Task: estimate the SevenNet-0 (machine-learned potential) result for Mg₅CdSSe₅ in P31m, #157.
Answer: C44 14.69 GPa, max. Γ phonon freq. (computed cell) 294.5 cm⁻¹, enthalpy of mixing ΔH_mix from the P31m end members Cd₆SSe₅ and Mg₆SSe₅ 1.238 meV/atom, Poisson's ratio νH in the Hill approximation 0.339, longitudinal sound velocity vl (polycrystalline) 4.465 km s⁻¹ and polycrystalline shear wave velocity 2.202 km s⁻¹

Task: estimate the PET-OMat-S (machine-learned potential) result for VWFe₂ in P4/mmm, #123.
Answer: C44 116.9 GPa, Poisson's ratio νH in the Hill approximation 0.309, longitudinal sound velocity vl (polycrystalline) 5.794 km s⁻¹, polycrystalline shear wave velocity 3.044 km s⁻¹ and Debye temperature from elastic constants 437.6 K

Task: estimate the SevenNet-l3i5 (machine-learned potential) result for Y₃ZnGa₂ in P4/mmm, #123.
Answer: C44 25.21 GPa, Poisson's ratio νH in the Hill approximation 0.372, longitudinal sound velocity vl (polycrystalline) 3.924 km s⁻¹, polycrystalline shear wave velocity 1.771 km s⁻¹ and Debye temperature from elastic constants 209.2 K

Task: estimate the SevenNet-0 (machine-learned potential) result for ScZrS₃ in P6̄c2, #188.
Answer: C44 27.92 GPa, max. Γ phonon freq. (computed cell) 345.4 cm⁻¹, Poisson's ratio νH in the Hill approximation 0.201, longitudinal sound velocity vl (polycrystalline) 4.451 km s⁻¹, polycrystalline shear wave velocity 2.723 km s⁻¹ and Debye temperature from elastic constants 318.3 K

Q: What does PET-OMat-S (machine-learned potential) give for La₄InGa₂ in R3̄m, #166?
A: The C44 is 14.62 GPa, the Poisson's ratio νH in the Hill approximation is 0.384, the longitudinal sound velocity vl (polycrystalline) is 2.930 km s⁻¹, the polycrystalline shear wave velocity is 1.274 km s⁻¹ and the Debye temperature from elastic constants is 137.2 K.

Q: What does PET-OMat-S (machine-learned potential) give for Rb2NiCl5 in I4mm?
A: The C44 is 6.93 GPa, the Poisson's ratio νH in the Hill approximation is 0.276, the longitudinal sound velocity vl (polycrystalline) is 2.622 km s⁻¹, the polycrystalline shear wave velocity is 1.458 km s⁻¹ and the Debye temperature from elastic constants is 153.9 K.

Task: estimate the SevenNet-0 (machine-learned potential) result for Y₂RhZn₆ in P3̄m1, #164.
Answer: C44 16.02 GPa, Poisson's ratio νH in the Hill approximation 0.443, longitudinal sound velocity vl (polycrystalline) 3.722 km s⁻¹, polycrystalline shear wave velocity 1.190 km s⁻¹ and Debye temperature from elastic constants 153.5 K

Task: estimate the HSE06 result for chalcopyrite MgSnAs2 in I-42d.
Answer: C44 35.63 GPa, Poisson's ratio νH in the Hill approximation 0.295, longitudinal sound velocity vl (polycrystalline) 4.472 km s⁻¹, polycrystalline shear wave velocity 2.412 km s⁻¹ and Debye temperature from elastic constants 265.4 K

Q: What does PET-OMat-S (machine-learned potential) give for TiCrP in P-62m?
A: The C44 is 145.3 GPa, the Poisson's ratio νH in the Hill approximation is 0.215, the longitudinal sound velocity vl (polycrystalline) is 8.150 km s⁻¹, the polycrystalline shear wave velocity is 4.909 km s⁻¹ and the Debye temperature from elastic constants is 691.6 K.

Task: estimate the PET-MAD-S 1.6 (machine-learned potential) result for Au₃AgSn₃ in R3̄, #148.
Answer: C44 8.87 GPa, Poisson's ratio νH in the Hill approximation 0.441, longitudinal sound velocity vl (polycrystalline) 2.678 km s⁻¹, polycrystalline shear wave velocity 0.870 km s⁻¹ and Debye temperature from elastic constants 102.6 K

Task: estimate the PET-MAD-S 1.6 (machine-learned potential) result for Nb₆PtGa in I4/mmm, #139.
Answer: C44 40.57 GPa, Poisson's ratio νH in the Hill approximation 0.364, longitudinal sound velocity vl (polycrystalline) 4.904 km s⁻¹, polycrystalline shear wave velocity 2.268 km s⁻¹ and Debye temperature from elastic constants 293.7 K

Task: estimate the SevenNet-l3i5 (machine-learned potential) result for Cs₂OsCl₅Br in I4mm, #107.
Answer: C44 4.49 GPa, Poisson's ratio νH in the Hill approximation 0.319, longitudinal sound velocity vl (polycrystalline) 1.865 km s⁻¹, polycrystalline shear wave velocity 0.962 km s⁻¹ and Debye temperature from elastic constants 99.09 K

Task: estimate the PET-OMat-S (machine-learned potential) result for RbScTe₂ in R3̄m, #166.
Answer: C44 18.51 GPa, Poisson's ratio νH in the Hill approximation 0.248, longitudinal sound velocity vl (polycrystalline) 3.375 km s⁻¹, polycrystalline shear wave velocity 1.953 km s⁻¹ and Debye temperature from elastic constants 197.7 K

Q: What does PET-OMat-S (machine-learned potential) give for Sc₂RuNi in P4/mmm, #123?
A: The C44 is 43.53 GPa, the Poisson's ratio νH in the Hill approximation is 0.308, the longitudinal sound velocity vl (polycrystalline) is 5.413 km s⁻¹, the polycrystalline shear wave velocity is 2.849 km s⁻¹ and the Debye temperature from elastic constants is 374.7 K.

Task: estimate the PET-OMat-S (machine-learned potential) result for NiAuSn₄ in P4/mmm, #123.
Answer: C44 8.16 GPa, Poisson's ratio νH in the Hill approximation 0.412, longitudinal sound velocity vl (polycrystalline) 3.137 km s⁻¹, polycrystalline shear wave velocity 1.212 km s⁻¹ and Debye temperature from elastic constants 142.8 K

Q: What does r2SCAN give for Sc5MnCu4 in P4/mmm (remark: doubtful)?
A: The C44 is 49.72 GPa, the Poisson's ratio νH in the Hill approximation is 0.295, the longitudinal sound velocity vl (polycrystalline) is 5.204 km s⁻¹, the polycrystalline shear wave velocity is 2.804 km s⁻¹ and the Debye temperature from elastic constants is 359.8 K.